With r2SCAN+rVV10, we obtain for BaSm2S4 (space group Pnma, orthorhombic) (temperature: 600 K) a cubic anharmonic force as a percentage of the harmonic force at classical thermal displacements of 26, a percent 4-phonon contribution to τ⁻¹ of heat-carrying phonons of 9 and a percentage of lattice thermal conductivity from wave-like tunnelling of 15.
Calculations on CaTiF5 (space group C2/c, monoclinic) (temperature: 300 K) with r2SCAN+U yield a median heat-carrier MFP of 1.8 nm, a median group velocity of heat-carrying phonons of 3.0 km s⁻¹ and a median lifetime of heat-carrying phonons of 0.69 ps.
Calculations on MgIn2Se4 (space group R-3m, rhombohedral) with r2SCAN+rVV10 yield a √⟨u²⟩ per Cartesian component for Mg at 0 K of 0.064 Å, a √⟨u²⟩ per Cartesian component for In at 0 K of 0.042 Å and a √⟨u²⟩ per Cartesian component for Se at 0 K of 0.045 Å.
Calculations on Cu2WTe4 (space group I-42m, tetragonal) with DFT (r2SCAN) yield a no of 3.331 and a refractive index for light polarized along the c axis of 3.077.
With r2SCAN + spin-orbit coupling, we obtain for holes in YAB (YAl3(BO3)4) (space group R32, rhombohedral) (remark: The holes are so heavy that they may hop rather than move in bands, which the calculation assumes) a Seebeck coefficient (1e+18 cm⁻³ doping, 900 K) of 961 μV K⁻¹, a Seebeck coefficient (1e+19 cm⁻³ doping, 900 K) of 763 μV K⁻¹, a Seebeck coefficient (1e+20 cm⁻³ doping, 900 K) of 565 μV K⁻¹ and a Seebeck coefficient (1e+21 cm⁻³ doping, 900 K) of 369 μV K⁻¹.
With DFT (r2SCAN), we obtain for SrGa2As2O7 (space group R32, rhombohedral) a band center of the strongest IR absorption of 627 cm⁻¹, a band strength A of the most intense IR absorption of 1830 km/mol, a combined IR intensity of all vibrational modes of 6649 km/mol and an ωLO,max of 985 cm⁻¹.
With HSE06 + spin-orbit coupling, we obtain for conduction-band electrons in Ag2PdCl4 (space group Cmce, orthorhombic) a Seebeck coefficient (1e+18 cm⁻³ doping, 300 K) of -694 μV K⁻¹, a Seebeck coefficient (1e+19 cm⁻³ doping, 300 K) of -496 μV K⁻¹, a Seebeck coefficient (1e+20 cm⁻³ doping, 300 K) of -300 μV K⁻¹ and a Seebeck coefficient (1e+21 cm⁻³ doping, 300 K) of -119 μV K⁻¹.
Calculations on electrons in LaY2TaO7 (space group Cmcm) with HSE06 + spin-orbit coupling yield a Seebeck coefficient (1e+18 cm⁻³ doping, 900 K) of -738 μV K⁻¹, a Seebeck coefficient (1e+19 cm⁻³ doping, 900 K) of -540 μV K⁻¹, a Seebeck coefficient (1e+20 cm⁻³ doping, 900 K) of -342 μV K⁻¹ and a Seebeck coefficient (1e+21 cm⁻³ doping, 900 K) of -150 μV K⁻¹.